DFT results

Formula & Space group & System & Theory & Remark & Result \\
\hline
TaPt6Al & #123 & neutral vacant aluminum site (Va_Al), relative to the pure elements, supercell of 32 atoms & GGA-PBEsol & - & formation energy 2.83 eV \\
KFeCl3 & #12 & - & PBEsol+DMFT & - & largest lasting moment of a d shell in the paramagnet 3.819 μB; largest instantaneous moment of a d shell 3.844 μB \\
Mo5B2P & #69 & sulfur atom occupying a phosphorus lattice site (S_P), 1 out of 4 & r²SCAN & - & density of states within about 0.4 eV of the Fermi level 0.611 states/eV per atom \\
CdZn4S2Te3 & #160 & - & PBEsol+D3(BJ) & doubtful: it includes the strain energy of another functional's geometry & formation energy -0.34 eV per atom \\
Ga4BAs5 & #160 & - & HSE & - & computed widest gap near the Fermi level 0.638 eV; computed gap between filled and empty levels 0.638 eV \\
Ru3CoRh2Al6 & #65 & platinum atom occupying a cobalt lattice site (Pt_Co), 1 out of 4 & r²SCAN & - & density of states within about 0.4 eV of the Fermi level 0.411 states/eV per atom \\
Zn4Sn2SiGeN8 & #6 & - & HSE & - & median energy of the optical transitions 8.622 eV \\
InGaAl4P2Sb4 & #8 & - & r²SCAN & - & bulk modulus 61 GPa \\
tetragonal iron disilicide & - & (110) facet, 11.4 Å thin film & r²SCAN & - & density of states within about 0.2 eV of the Fermi level 0.318 states/eV per atom \\
YPdTl & #157 & gold atom occupying a thallium lattice site (Au_Tl), 1 out of 9 & HSE03 & - & density of states within about 0.4 eV of the Fermi level 0.544 states/eV per atom \\
MgScCu2 & #123 & gold atom occupying a copper lattice site (Au_Cu), 1 out of 16 & r²SCAN & - & lattice constant a 3.201 Å; lattice constant c 6.405 Å; mean distance from the doped site to its 8 nearest neighbours 2.812 Å; change in volume per atom 0.996 % \\
LaNiO3 & #15 & (010) facet, 5.4 Å thin film & HSE & - & largest spin moment on one atom 0.940 μB \\
monazite-type bismuth phosphate & #14 & arsenic atom occupying a phosphorus lattice site (As_P), 1 out of 4 & HSE & - & substitution energy 4.04 eV \\
SrCa5O6 & #12 & (010) facet, 10.3 Å thin film & HSE & - & ionization energy 4.50 eV \\
Y5Rh2Pt & #69 & neutral vacant platinum site (Va_Pt), supercell of 32 atoms & r²SCAN & - & mean outward shift of the defect site's first shell of neighbours 0.084 Å; largest shift of a host atom 0.146 Å \\
SnPb2TeO4Br2 & Amm2 & - & HSE & - & hole mass (harmonic mean over directions) 1.129 m_e \\
Cd2ZnS2Te & #156 & (11-20) facet, 6.2 Å thin film & HSE & - & computed band gap 2.43 eV \\
CoPd2Ni5 & #12 & - & r²SCAN & - & volume 11.9 Å³ per atom \\
Pd2CoCuIn8 & #139 & - & PET-OMat-S (machine-learned potential) & - & shear modulus (Hill average) 23.31 GPa; Young's modulus (Hill average) 62.94 GPa; highest zone-centre vibration of the computed cell 183.1 cm⁻¹; energy of mixing from PdCoIn4 and PdCuIn4 in the P4/mmm structure 0.619 meV/atom; Poisson's ratio (Hill average) 0.350; longitudinal speed of sound in a polycrystal 3.548 km/s \\
SrRh2SiAs & I4mm & - & r²SCAN+D3(BJ) & - & formation energy -0.97 eV per atom \\
BaRuPtO6 & #149 & (11-20) facet, 5.3 Å thin film & HSE & - & computed smallest direct gap 1.905 eV; largest spin moment on one atom 0.886 μB \\
BaV2O6 (barium metavanadate) & #12 & neutral vacant oxygen site (Va_O) (site 3 of 3), supercell of 27 atoms & GGA-PBEsol & - & mean outward shift of the defect site's first shell of neighbours 0.285 Å; largest shift of a host atom 0.404 Å \\
CsTe & #55 & barium atom occupying a cesium lattice site (Ba_Cs), 25% Ba doping & TASK & - & computed gap between filled and empty levels 0.586 eV \\
Ti8Al5Ga & #71 & - & HSE & - & formation energy -0.40 eV per atom \\